{"compound": "Ge(110) surface with all other sites capped by H", "system": "band of the antisymmetric deformation of SiH3 bonded to Si (2 modes per cell) at the reacting site after the step Si2H6(g) → Si2H5* + H* (at two bonded surface atoms (bare Ge and bare Ge)), cell covering 1.4 square nanometres", "method": "r2SCAN+rVV10", "remark": "not checked against measurements; this method's intensities are noisy on Si and Ge, and weak ones by twofold or more; the product may have lower forms", "IR intensity per cell from the dynamic dipole normal to the surface [km/mol]": 49}